Calculated properties

Crystal & Case & Theory & Remark & Result \\
\hline
a Ga dangling bond (backed by two As and one O) near the interface of Al2O3 on cation-terminated In0.5Ga0.5As(001) & 0.5 Å into the In0.5Ga0.5As from interface 2, the lower cation-terminated (001) face of In0.5Ga0.5As against Al2O3, total charge 0, reaction: Ga-H + H2O → Ga-OH + H2 & r2SCAN + transition-state theory with a kT/h prefactor & one path at one site in one model; an end point may not be fully relaxed; more than one step, with one saddle converged; not checked against measurements & log10(k_f/s⁻¹) with zero-point energy correction at 125 °C 3.5; log10(k_f/s⁻¹) with zero-point energy correction at 400 °C 7.6 \\
dangling bond of N3≡Ga• type near the Si3N4 interface with both polar faces of GaN & 0.6 Å into the GaN from interface 1, the Ga face, (0001), of GaN against Si3N4, total charge 0, reaction: Ga-H + H′2 → Ga-H′ + HH′ & r2SCAN + transition-state theory with a kT/h prefactor & one path at one site in one model; not checked against measurements & log10(k_f/s⁻¹) with zero-point energy correction at 125 °C -1.1; log10(k_f/s⁻¹) with zero-point energy correction at 400 °C 4.9; decadic logarithm of the ZPVE-corrected rate constant of the reverse reaction in s⁻¹ at 125 °C -1.1; decadic logarithm of the ZPVE-corrected rate constant of the reverse reaction in s⁻¹ at 400 °C 4.9 \\
three-coordinated Ge defect (2 × Ge, 1 × O neighbors) near the interface of Ge(001) with SiO2 & 0.6 Å into the Ge from interface 1, total charge 0, reaction: Ge• + H2 → Ge-H + H & r2SCAN+rVV10 + transition-state theory with a kT/h prefactor & one path at one site in one model; the released atom ends up bonded, not free; not checked against measurements & log10(k_f/s⁻¹) with zero-point energy correction at 125 °C 3.7; log10(k_f/s⁻¹) with zero-point energy correction at 400 °C 7.7 \\
a Si dangling bond (backed by two Si and one O) near the interface of HfO2/SiO2 on Si(001) & 0.6 Å into the Si from interface 1, the upper (001) face of Si against SiO2, total charge 0, reaction: Si-H → bare Si + H on a nearby anion & HSE06 + transition-state theory with a kT/h prefactor & one path at one site in one model; this method missed its lab check & log10(k_f/s⁻¹) with zero-point energy correction at 125 °C -29.5; log10(k_f/s⁻¹) with zero-point energy correction at 400 °C -11.9 \\
an O vacancy near the interface of amorphous SiO2 on amorphous InGaZnO4 & 0.1 Å into the amorphous SiO2 from interface 2, total charge 0, reaction: the O vacancy + H2 → 2 H on its cations & HSE06 + transition-state theory with a kT/h prefactor & one path at one site in one model; not checked against measurements & log10(k_f/s⁻¹) with zero-point energy correction at 125 °C -3.9; log10(k_f/s⁻¹) with zero-point energy correction at 400 °C 3.2; decadic logarithm of the ZPVE-corrected rate constant of the reverse reaction in s⁻¹ at 125 °C -15.0; decadic logarithm of the ZPVE-corrected rate constant of the reverse reaction in s⁻¹ at 400 °C -3.4 \\
C dangling bond (backed by three Si) near the interface of nitrided SiO2 on 4H-SiC(11-20) & 0.7 Å into the 4H-SiC from interface 2, total charge 0, reaction: C• + H2 → C-H + H & RPBE + transition-state theory with a kT/h prefactor & one path at one site in one model; the same calculation in HSE06 missed its lab check & log10(k_f/s⁻¹) with zero-point energy correction at 125 °C 5.7; log10(k_f/s⁻¹) with zero-point energy correction at 400 °C 8.9; decadic logarithm of the ZPVE-corrected rate constant of the reverse reaction in s⁻¹ at 125 °C 8.6; decadic logarithm of the ZPVE-corrected rate constant of the reverse reaction in s⁻¹ at 400 °C 10.6 \\
N_2O≡Si dangling bond near the Si(001)/Si4O5N2 interface & 1.9 Å into the amorphous Si4O5N2 from interface 1, total charge 0, reaction: Si• + HF → Si-F + H & HSE06 + transition-state theory with a kT/h prefactor & one path at one site in one model; the bonds that change differ from those named; the released atom ends up bonded, not free; may include a change elsewhere in the stack; not checked against measurements & log10(k_f/s⁻¹) with zero-point energy correction at 125 °C 1.1; log10(k_f/s⁻¹) with zero-point energy correction at 400 °C 6.2 \\
Si dangling orbital (•Si≡Ge2O) in the near-interface region of HfO2/SiO2 on (001)-oriented Si0.75Ge0.25 strained to the Si lattice & 0.4 Å into the Si0.75Ge0.25 from interface 4, the lower (001) face of Si0.75Ge0.25 against SiO2, total charge 0, reaction: Si• + HCl → Si-Cl + H & r2SCAN+rVV10 + transition-state theory with a kT/h prefactor & one path at one site in one model; the released atom ends up bonded, not free; not checked against measurements & log10(k_f/s⁻¹) with zero-point energy correction at 125 °C 3.4; log10(k_f/s⁻¹) with zero-point energy correction at 400 °C 7.5 \\